{"formula": "BaO9Si3Ti", "sg": "P-6c2, No. 188", "case": "+0.5% biaxial strain in the (10-10) plane", "xc": "rigid-ion Morse (force field)", "energy relative to the unstrained cell [meV/atom]": 0.495, "mean in-plane stress, positive in tension [GPa]": 1.143}
{"formula": "FeGa3", "sg": "P42/mnm, No. 136", "case": "-1.2% biaxial strain in the (001) plane", "xc": "PET-OMat-S (machine-learned potential)", "energy relative to the unstrained cell [meV/atom]": 2.679, "mean in-plane stress, positive in tension [GPa]": -2.260}
{"formula": "Pt2In3Al", "sg": "Cmmm", "case": "-4.5% biaxial strain in the (001) plane, other dimensions held", "xc": "PET-MAD-S 1.6 (machine-learned potential)", "energy relative to the unstrained cell [meV/atom]": 64.36, "mean in-plane stress, positive in tension [GPa]": -12.69}
{"formula": "Rb2PtCl4", "sg": "P4/mmm", "case": "+1% uniaxial strain along [110]", "xc": "GGA-PBE", "energy relative to the unstrained cell [meV/atom]": 0.200, "uniaxial stress, positive in tension [GPa]": 0.200}
{"formula": "perovskite BaS3Zr", "case": "+1% biaxial strain in the (100) plane", "xc": "r²SCAN", "energy relative to the unstrained cell [meV/atom]": 1.288, "mean in-plane stress, positive in tension [GPa]": 0.829}
{"formula": "HfSiO4", "sg": "P2", "case": "-1.5% uniaxial strain along [010]", "xc": "GGA-PBEsol", "energy relative to the unstrained cell [meV/atom]": 0.763, "uniaxial stress, positive in tension [GPa]": -0.810}
{"formula": "In2Ga3N5", "sg": "R3m", "case": "+2% biaxial strain in the (0001) plane", "xc": "GGA-PBEsol", "energy relative to the unstrained cell [meV/atom]": 10.16, "mean in-plane stress, positive in tension [GPa]": 6.165}
{"formula": "Co2GeNi2Si3", "sg": "Pm, No. 6", "case": "+2% uniaxial strain along [001]", "xc": "GFN1-xTB (tight binding)", "energy relative to the unstrained cell [meV/atom]": 1.553, "uniaxial stress, positive in tension [GPa]": 2.018}
{"formula": "F6KMn2Rb", "sg": "Fm-3m, No. 225", "case": "+0.75% biaxial strain in the (001) plane", "xc": "CHGNet 0.3.0+D3(BJ) (machine-learned potential)", "energy relative to the unstrained cell [meV/atom]": 0.630, "mean in-plane stress, positive in tension [GPa]": 0.905}
{"formula": "NbW2Mo", "sg": "Pm", "case": "+1.5% uniaxial strain along [100], other dimensions held", "xc": "PET-MAD-S 1.6 (machine-learned potential)", "energy relative to the unstrained cell [meV/atom]": 3.471, "uniaxial stress, positive in tension [GPa]": 4.446}
{"formula": "A-La2O3", "case": "+3% biaxial strain in the (0001) plane", "xc": "GGA-PBE", "energy relative to the unstrained cell [meV/atom]": 18.46, "mean in-plane stress, positive in tension [GPa]": 5.781}
{"formula": "cuprite Cu2O", "case": "+2.4% biaxial strain in the (111) plane, other dimensions held", "xc": "GGA-PBEsol", "remark": "doubtful", "energy relative to the unstrained cell [meV/atom]": 8.866}
{"formula": "Al2La3O9Ti", "sg": "P4/mmm, No. 123", "case": "+3% biaxial strain in the (001) plane, other dimensions held", "xc": "PET-OMat-S (machine-learned potential)", "energy relative to the unstrained cell [meV/atom]": 26.00, "mean in-plane stress, positive in tension [GPa]": 11.12}
{"formula": "AsGaInN", "sg": "P3m1, No. 156", "case": "+2.4% uniaxial strain along [11-20]", "xc": "MACE-MPA-0 (machine-learned potential)", "energy relative to the unstrained cell [meV/atom]": 2.355, "uniaxial stress, positive in tension [GPa]": 1.610}
{"formula": "AsGa2InSb2", "sg": "P3m1, No. 156", "case": "+0.75% shear strain between [0001] and [1-100]", "xc": "MACE-MPA-0 (machine-learned potential)", "energy relative to the unstrained cell [meV/atom]": 0.103, "shear stress [GPa]": 0.146}
{"formula": "α-cristobalite GeO2", "sg": "P41212", "case": "+2.4% biaxial strain in the (001) plane, other dimensions held", "xc": "PBE+D3(BJ)", "energy relative to the unstrained cell [meV/atom]": 2.452, "mean in-plane stress, positive in tension [GPa]": 1.154}